Relaxed structures from a DFT study of an In dangling bond (backed by two As and one O) near the interface of HfO2 on In-terminated InAs(001)

They can include metastable forms and reference structures, such as a clean host or a free molecule. Learned potentials proposed many of the starting structures, and made any amorphous part.

A periodic cell (As80H3Hf84In96O190, charge -1), relaxed in HSE06:
453
Lattice="12.2171 12.2171 0 -12.2171 12.2171 0 -0.5656 0.4822 28.2393" pbc="T T T"
O -11.314 12.971 0.05
O 0.893 12.965 0.041
In -0.174 14.985 0.247
In -6.309 15.514 0.23
In 5.905 15.509 0.228
In -0.163 2.765 0.256
In -3.61 6.886 0.415
In -3.611 19.104 0.418
In -2.912 11.898 0.457
In 9.305 11.898 0.453
In -9.344 12.338 0.744
In 2.869 12.342 0.734
In 2.727 6.539 0.781
In 2.727 18.757 0.779
As -1.57 7.959 1.625
As -1.57 20.18 1.626
As 1.206 4.633 1.745
As -4.847 4.912 1.734
As 1.202 16.851 1.739
As -4.847 17.131 1.739
As -4.857 10.799 1.787
As 7.363 10.797 1.79
As -7.705 8.031 1.871
As 4.512 8.029 1.875
As -1.836 13.835 1.855
As 10.382 13.833 1.855
As -7.647 13.91 1.933
As 4.567 13.908 1.933
As 1.318 10.712 2.039
As 1.316 22.927 2.042
In -0.328 6.23 3.225
In -0.326 18.449 3.223
In 2.892 3.234 3.274
In -3.208 9.286 3.255
In 9.013 9.288 3.264
In -3.359 15.506 3.277
In 2.89 15.456 3.267
In 8.857 15.504 3.275
In -6.337 6.344 3.376
In 5.882 6.345 3.385
In -6.249 12.331 3.438
In 5.969 12.332 3.438
In -0.218 12.353 3.377
In 11.997 12.351 3.383
In 2.891 9.281 3.519
In 2.891 21.497 3.52
As 1.349 1.706 4.825
As -1.781 4.725 4.833
As 1.268 7.679 4.84
As 1.346 13.928 4.817
As -1.783 16.948 4.833
As 4.337 17.005 4.85
As 1.266 19.899 4.843
As 4.339 4.783 4.855
As -4.742 7.827 4.858
As 7.479 7.825 4.867
As -1.782 10.84 4.866
As 10.439 10.841 4.88
As -4.769 13.939 4.894
As 7.451 13.938 4.895
As -7.8 10.854 4.976
As 4.421 10.852 4.976
In -0.195 3.21 6.349
In -0.22 9.285 6.333
In -0.194 15.437 6.343
In 2.801 6.244 6.425
In -3.276 6.266 6.379
In -6.262 9.312 6.443
In 5.961 9.316 6.449
In -9.386 12.4 6.402
In -3.259 12.378 6.411
In 2.834 12.409 6.389
In 8.957 12.379 6.423
In -6.349 15.457 6.374
In 5.867 15.462 6.367
In -3.272 18.482 6.393
In 2.8 18.463 6.423
In -0.215 21.501 6.351
As -1.691 1.674 7.9
As -1.732 7.775 7.9
As 4.373 7.776 7.904
As 1.328 10.804 7.855
As -7.882 13.946 7.921
As -1.697 13.895 7.885
As 4.332 13.954 7.91
As -4.833 16.986 7.905
As 7.384 16.996 7.895
As -1.736 19.997 7.911
As 4.365 20.001 7.906
As 1.336 23.017 7.881
As 1.266 4.745 7.956
As -4.745 10.837 7.976
As 7.472 10.838 7.987
As 1.263 16.97 7.952
In -3.241 3.253 9.337
In -3.236 15.463 9.344
In 2.852 9.303 9.424
In -0.199 12.308 9.383
In -6.358 12.375 9.397
In 5.854 12.388 9.393
In -0.214 24.501 9.412
In 2.81 3.237 9.475
In -0.231 6.308 9.497
In 5.875 6.286 9.477
In -3.223 9.257 9.491
In 2.812 15.465 9.465
In -0.227 18.532 9.505
In 5.862 18.499 9.464
In -3.226 21.475 9.516
In 2.85 21.508 9.461
As -4.777 13.932 10.808
As 7.433 13.953 10.794
As 4.378 10.817 10.926
As -10.953 13.868 10.915
As 1.257 13.886 10.905
As -1.815 4.79 10.962
As 4.29 4.823 11.009
As -4.81 7.765 11.029
As 1.322 7.833 11.03
As -1.58 10.702 10.975
As -7.803 10.801 10.955
As -1.826 17.014 10.955
As 4.283 17.053 11.008
As -4.815 19.98 11.046
As -1.596 22.915 11.013
As 1.289 20.069 11.058
In 8.875 12.248 12.186
In -3.268 12.275 12.179
In -6.241 15.517 12.322
In 5.966 15.521 12.31
In -0.309 3.18 12.386
In -9.411 12.317 12.379
In 2.812 12.355 12.366
In -0.295 15.434 12.376
In -3.302 6.268 12.608
In 2.781 6.34 12.639
In -6.282 9.324 12.586
In 5.925 9.378 12.558
In -3.255 18.522 12.636
In 2.758 18.562 12.633
In -0.027 9.343 12.751
In -0.115 21.506 12.843
As -7.745 13.88 13.655
As -1.989 13.913 13.727
As 4.466 13.9 13.662
As 10.215 13.879 13.72
As -4.524 10.81 13.908
As 7.671 10.769 13.916
As 1.232 4.595 14.006
As 1.222 16.83 14.023
As -4.876 16.902 14.115
As 7.338 16.892 14.123
As -1.649 7.662 14.169
As -7.935 7.947 14.176
As 4.29 7.955 14.16
As -10.731 11.025 14.222
As 1.501 11.042 14.222
As -1.774 19.936 14.295
In 5.985 12.349 15.075
In -6.238 12.364 15.116
In -9.138 15.385 15.222
In 3.062 15.395 15.214
In -0.412 0.412 15.315
In -0.397 12.639 15.294
In -0.696 5.543 15.511
In 8.543 14.928 15.486
In -3.685 14.953 15.489
In -0.741 17.804 15.483
In -6.626 18.307 15.47
In 5.588 18.299 15.473
In -2.834 9.49 15.645
In -8.992 9.734 15.941
In 3.239 9.719 15.937
O -1.155 10.799 16.033
O -2.126 4.132 16.118
O 3.919 4.902 16.055
O -2.126 16.349 16.115
O 3.916 17.118 16.057
O -1.102 23.064 16.099
O -7.074 10.827 16.225
O 5.124 10.836 16.222
In -3.172 21.607 16.16
O -5.539 13.909 16.434
O 6.684 13.902 16.419
O 2.695 13.949 16.589
O -9.498 13.95 16.607
O -0.141 1.986 16.798
O -0.16 14.179 16.794
H -3.973 9.316 16.923
O -2.811 13.941 17.185
O 9.417 13.934 17.195
O 1.582 9.276 17.303
O 1.587 21.495 17.317
O 5.637 6.33 17.627
O -1.29 8.346 17.595
O 5.632 18.547 17.628
O -0.424 5.374 17.686
O -3.77 6.541 17.657
Hf -0.272 10.106 17.726
O -0.431 17.587 17.691
O -3.761 18.774 17.662
O -1.28 20.566 17.663
Hf -0.266 22.343 17.724
Hf -1.498 3.225 17.82
O -8.084 9.067 17.808
O 4.137 9.058 17.805
Hf -1.501 15.449 17.815
Hf -10.754 13.914 18.034
Hf 1.452 13.906 18.022
Hf 3.878 5.305 18.06
Hf 3.877 17.515 18.062
Hf -6.538 10.372 18.177
Hf 5.688 10.371 18.162
O 0.798 11.941 18.303
O -11.4 11.958 18.34
Hf -6.368 14.041 18.269
Hf 5.856 14.036 18.253
O -7.503 15.596 18.314
O 4.712 15.584 18.305
Hf -1.968 6.722 18.505
O -4.675 11.4 18.517
O 7.541 11.407 18.536
O -7.298 12.298 18.497
O 4.924 12.295 18.491
O 2.293 16.145 18.547
Hf -1.959 18.929 18.53
O 2.293 3.936 18.55
O -2.092 10.9 18.606
O 10.129 10.91 18.646
O 2.303 6.551 18.687
O 2.306 18.764 18.692
Hf -3.132 12.72 18.789
Hf 9.087 12.719 18.804
Hf -5.129 6.815 18.983
O -5.299 8.891 18.981
O 6.931 8.89 18.964
Hf -5.127 19.033 18.987
O -2.462 4.59 19.145
Hf 2.586 8.688 19.074
O -2.469 16.8 19.148
Hf 2.582 20.911 19.082
O 0.119 3.096 19.207
O 0.118 15.307 19.195
O -4.654 14.249 19.26
O 7.562 14.259 19.256
Hf 0.781 5.164 19.435
Hf 0.784 17.379 19.427
O -2.179 2.125 19.647
O -2.18 14.338 19.64
O 0.472 9.616 19.669
Hf -3.574 9.969 19.715
Hf 8.643 9.97 19.733
O 2.616 13.526 19.668
O -9.583 13.554 19.68
O 0.492 21.833 19.693
O -9.301 10.604 19.768
O 2.909 10.598 19.756
O -3.195 7.787 19.862
O -3.199 19.997 19.881
O 4.367 5.15 20.038
O -0.458 6.857 19.98
O 4.365 17.349 20.038
O -0.451 19.061 20.002
O -4.968 5.092 20.081
O -4.968 17.304 20.083
O -7.878 7.93 20.191
O 4.335 7.934 20.192
O -6.866 10.471 20.242
O 5.351 10.461 20.23
Hf 3.494 15.444 20.214
Hf -8.715 15.455 20.219
Hf -3.747 15.721 20.317
Hf 8.473 15.729 20.314
Hf -10.996 11.49 20.409
Hf 1.223 11.496 20.395
Hf 4.246 12.134 20.449
O -7.144 14.123 20.425
O 5.063 14.115 20.418
Hf -7.974 12.143 20.459
O -0.477 12.527 20.589
O 11.74 12.528 20.61
O -3.207 11.851 20.727
O 9 11.858 20.755
O 2.149 4.906 20.985
O 2.148 17.119 20.982
Hf -0.683 2.383 21.111
O 1.836 7.861 21.102
Hf -0.68 14.597 21.101
O 1.841 20.074 21.113
O -1.996 9.539 21.233
Hf -0.059 8.422 21.261
Hf -0.052 20.638 21.271
O -1.998 21.756 21.25
O -0.286 4.543 21.399
Hf 3.461 6.522 21.41
O -0.287 16.747 21.398
Hf 3.463 18.733 21.408
O -5.338 7.32 21.476
Hf -6.604 8.917 21.5
Hf 5.61 8.918 21.503
O -5.344 19.535 21.476
O -4.544 9.777 21.696
O 7.668 9.772 21.704
O -9.572 12.187 21.821
O 2.647 12.179 21.813
O 1.217 14.737 21.841
O 1.209 2.527 21.858
O -6.419 12.356 21.915
O 5.802 12.352 21.906
O -2.495 3.255 21.983
Hf -3.344 7.969 22.011
O -5.245 15.518 22.028
O -2.496 15.463 21.982
O 6.969 15.518 22.022
Hf -3.343 20.182 22.018
O -3.337 5.872 22.051
Hf -1.649 11.516 22.08
Hf 10.568 11.516 22.094
O -3.339 18.084 22.057
O 0.393 10.449 22.168
O 0.392 22.664 22.187
Hf -5.312 5.319 22.325
O -8.488 15.126 22.265
O 3.728 15.124 22.262
Hf -5.315 17.535 22.324
O -7.221 17.838 22.515
O 5 17.839 22.51
Hf -6.706 14.19 22.596
Hf 5.511 14.187 22.587
O -1.064 1.18 22.715
O -1.359 7.462 22.655
O -1.054 13.392 22.704
O -1.361 19.676 22.664
Hf -1.658 5.104 22.811
O -7.989 8.063 22.782
O 4.224 8.065 22.783
Hf -1.655 17.318 22.809
Hf 1.417 4.47 22.877
Hf 1.42 16.681 22.871
O -6.634 10.109 23.238
O 5.576 10.116 23.236
Hf -5.074 11.416 23.172
Hf 7.144 11.416 23.168
Hf -9.893 13.679 23.224
Hf 2.325 13.672 23.216
O 2.726 5.896 23.303
O 2.73 18.105 23.3
O 9.029 12.249 23.44
O -3.19 12.255 23.407
O 0.082 5.632 23.832
O 0.085 17.843 23.826
O -3.613 8.076 23.975
Hf -2.392 14.166 23.981
Hf 9.829 14.167 24
O -3.616 20.286 23.983
O -1.144 3.524 24.136
O -1.381 10.629 24.051
O -8.129 13.282 24.098
O -5.513 13.293 24.088
O 4.086 13.276 24.092
O 6.7 13.295 24.082
O -1.144 15.737 24.132
O -1.377 22.848 24.066
O 1.89 3.174 24.321
O -5.35 5.356 24.34
O 1.889 15.383 24.315
O -5.345 17.57 24.34
Hf 4.514 6.164 24.42
Hf 0.714 10.602 24.378
O -11.2 12.65 24.355
O 1.018 12.647 24.35
Hf 4.519 18.378 24.418
Hf 0.719 22.819 24.386
Hf -7.957 9.26 24.561
Hf 4.258 9.263 24.562
O -2.388 5.753 24.682
O 0.379 8.599 24.71
O -9.474 10.589 24.713
O 2.738 10.588 24.714
O -2.385 17.966 24.683
O 0.379 20.816 24.715
Hf -1.63 7.841 24.803
Hf -1.631 20.057 24.808
O -3.835 15.245 24.9
O 8.377 15.25 24.898
O -4.467 10.546 24.974
O 7.74 10.54 24.973
O -6.461 7.827 25.066
O 5.753 7.827 25.064
O 3.182 7.661 25.266
O 3.185 19.875 25.265
O -8.089 16.777 25.411
O 4.13 16.773 25.407
O -1.584 13.168 25.522
O 10.636 13.171 25.537
Hf -0.637 4.822 25.717
Hf -4.74 8.587 25.726
Hf 7.474 8.584 25.729
Hf -2.609 11.209 25.665
Hf 9.597 11.209 25.66
Hf -0.634 17.035 25.712
Hf -3.963 4.882 25.882
Hf -3.962 17.098 25.88
O -2.525 9.139 26.044
Hf -8.312 12.256 26
Hf 3.903 12.255 25.997
Hf -5.213 14.045 25.958
Hf 6.997 14.048 25.953
O -2.53 21.356 26.046
Hf 1.341 7.384 26.114
O -7.188 10.435 26.067
O 5.027 10.435 26.067
Hf 1.344 19.598 26.113
O 1.369 5.353 26.189
O -0.687 6.83 26.245
O 1.373 17.567 26.182
O -0.685 19.043 26.245
Hf 2.541 3.686 26.287
O 0.219 11.123 26.326
Hf -11.87 13.231 26.3
Hf 0.342 13.232 26.293
Hf 2.542 15.9 26.281
O 0.239 23.343 26.339
O -9.789 13.674 26.487
O 2.424 13.668 26.488
O 0.264 3.137 26.578
O -4.13 6.762 26.625
O 0.265 15.352 26.573
O -4.13 18.975 26.629
O -3.991 12.718 26.66
O 8.218 12.72 26.657
O -6.93 13.46 26.684
O 5.28 13.466 26.68
O -2.187 4.353 26.964
O -5.315 15.862 26.975
O 6.9 15.863 26.973
O -2.181 16.565 26.966
H 2.875 6.725 27.434
H 2.875 18.935 27.433
O -5.303 8.901 27.667
O 6.911 8.898 27.669
O -2.131 11.178 27.68
O 10.087 11.181 27.675
O 0.991 8.458 27.761
O 0.991 20.673 27.761
O -8.713 11.505 27.866
O 3.504 11.504 27.866
O -8.816 16.286 27.977
O 3.398 16.279 27.972
In -0.398 10.038 28.195
In -7.04 10.116 28.223
In 5.175 10.117 28.225
In -0.397 22.257 28.194
